When tetragonal ordered LaCu2Sn0.5Ge1.5 in P-4m2, No. 115 is calculated with r2SCAN, the Re(ε) at 633 nm is 1.4 and the ε″(633 nm) is 19.
We ran r2SCAN on monoclinic ZrPt2Cu2 in C2/m, No. 12 and found that its Re(ε) at 633 nm is 4.4 and its ε″(633 nm) is 22.
We ran r2SCAN on tetragonal CaNi2Zn4 in I4/mmm, No. 139 and found that its Re(ε) at 633 nm is -2.3 and its ε″(633 nm) is 13.
When C49 zirconium disilicide is calculated with r2SCAN, the Re(ε) at 633 nm is 11 and the ε″(633 nm) is 25.
When orthorhombic Ba3Zn4 in Cmcm, No. 63 is calculated with r2SCAN, the Re(ε) at 633 nm is -9.2 and the ε″(633 nm) is 14.
We ran r2SCAN on orthorhombic VFeCoRu in Pmmm, No. 47 and found that its Re(ε) at 633 nm is 5.3 and its ε″(633 nm) is 32.
When hexagonal Sc4SiN3 in P6_3/mmc, No. 194 is calculated with r2SCAN, the Re(ε) at 633 nm is -1.4 and the ε″(633 nm) is 8.4.
When HfCuAl in P-6m2 is calculated with r2SCAN, the Re(ε) at 633 nm is -1.3 and the ε″(633 nm) is 15.
When triclinic Ag2GaTeSe4 in P1, No. 1 is calculated with r²SCAN+rVV10, the Re(ε) at 633 nm is 13 and the ε″(633 nm) is 6.2.
We ran r2SCAN on tetragonal La4ScZn in P4/mmm, No. 123 and found that its Re(ε) at 633 nm is -10 and its ε″(633 nm) is 23.
When Sc6GeP2S3 in C2/m is calculated with r2SCAN, the Re(ε) at 633 nm is 5.3 and the ε″(633 nm) is 9.8.
When CuSe2 in C2/m is calculated with r2SCAN, the Re(ε) at 633 nm is 3.6 and the ε″(633 nm) is 8.4.
When monoclinic Y4PdSe2S in P2/m, No. 10 is calculated with r2SCAN, the Re(ε) at 633 nm is 1.3 and the ε″(633 nm) is 7.3.
When orthorhombic Mg2Ag3Al in Cmcm, No. 63 is calculated with r2SCAN, the Re(ε) at 633 nm is -4.7 and the ε″(633 nm) is 25.
When tetragonal TiAgZn4 in P4/mmm, No. 123 is calculated with r2SCAN, the Re(ε) at 633 nm is 0.28 and the ε″(633 nm) is 23.
We ran r2SCAN on tetragonal Ca2Au3ZnSn4 in P-4m2, No. 115 and found that its Re(ε) at 633 nm is 2.7 and its ε″(633 nm) is 20.
When monoclinic Rh2RuIrSe8 in P2/m, No. 10 is calculated with r2SCAN, the Re(ε) at 633 nm is 16 and the ε″(633 nm) is 12.
When rhombohedral La2Ge2Te in R-3m, No. 166 is calculated with r²SCAN+rVV10, the Re(ε) at 633 nm is -2.7 and the ε″(633 nm) is 13.
When Y2RhIrB2N2 in P-4m2 is calculated with r2SCAN, the Re(ε) at 633 nm is 3.8 and the ε″(633 nm) is 11.
We ran r²SCAN+rVV10 on tetragonal BaAu2BiSb in P4/nmm, No. 129 and found that its Re(ε) at 633 nm is 3.8 and its ε″(633 nm) is 18.
We ran r²SCAN+U on triclinic Bi2CoPd3O8 in P-1, No. 2 and found that its Re(ε) at 633 nm is 9.2 and its ε″(633 nm) is 3.3.
We ran r2SCAN on orthorhombic Ba4Ag3Sn in Pmm2, No. 25 and found that its Re(ε) at 633 nm is -3.4 and its ε″(633 nm) is 10.
We ran r²SCAN+rVV10 on Sn5Se4S in I4/mmm and found that its Re(ε) at 633 nm is 16 and its ε″(633 nm) is 39.
We ran r2SCAN on tetragonal Mg5ZnGa in P4/mmm, No. 123 and found that its Re(ε) at 633 nm is -27 and its ε″(633 nm) is 19.
We ran r2SCAN on orthorhombic Sr2AgGe3 in Fmmm, No. 69 and found that its Re(ε) at 633 nm is 12 and its ε″(633 nm) is 16.
We ran r2SCAN on monoclinic La2AuZn2 in C2/m, No. 12 and found that its Re(ε) at 633 nm is -8.8 and its ε″(633 nm) is 16.
We ran r2SCAN on monoclinic Ba2PtSn in P2_1/m, No. 11 and found that its Re(ε) at 633 nm is 3.2 and its ε″(633 nm) is 11.
We ran r2SCAN on cubic CaScCo4 in F-43m, No. 216 and found that its Re(ε) at 633 nm is -8.5 and its ε″(633 nm) is 25.
When cubic ordered YSe0.75S0.25 in Pm-3m, No. 221 is calculated with r2SCAN, the Re(ε) at 633 nm is -6.0 and the ε″(633 nm) is 1.9.
When orthorhombic Y2CuGe6 in Amm2, No. 38 is calculated with r2SCAN, the Re(ε) at 633 nm is -5.8 and the ε″(633 nm) is 24.
We ran r2SCAN on cubic MgZrRhGa in F-43m, No. 216 and found that its Re(ε) at 633 nm is 2.0 and its ε″(633 nm) is 16.
When tetragonal Sr2AgGa3Ge4 in P-4m2, No. 115 is calculated with r2SCAN, the Re(ε) at 633 nm is 5.3 and the ε″(633 nm) is 22.